Calculated properties

formula & space group & functional & result \\
\hline
C4H7N2O3PZn & P212121 & r²SCAN+rVV10 & zinc electric field gradient (V$_{zz}$) -0.84 ×10²¹ V/m²; Zn-site field-gradient asymmetry parameter 0.42; absolute value of eQV_zz/h at the zinc nucleus 2.47 MHz; frequency of the uppermost Zn NQR line 0.718 MHz; phosphorus electric field gradient (V$_{zz}$) -0.62 ×10²¹ V/m²; P-site field-gradient asymmetry parameter 0.53 \\
CaY4S7 & Cm & r2SCAN & calcium electric field gradient (V$_{zz}$) -0.26 ×10²¹ V/m²; Ca-site field-gradient asymmetry parameter 0.36; absolute value of eQV_zz/h at the calcium nucleus 0.252 MHz; frequency of the uppermost Ca NQR line 0.053 MHz \\